Computed values

GaHfO<sub>5</sub>B (space group Cc, No. 9); r²SCAN; ρ<sub>calc</sub> 6.59 g/cm3; crystal binding energy relative to isolated atoms 6.54 eV per atom
LaRuF7 (space group P2/c); r2SCAN+rVV10; ρ<sub>calc</sub> 5.25 g/cm3; energy relative to the most stable decomposition products 14 meV per atom; crystal binding energy relative to isolated atoms 5.00 eV per atom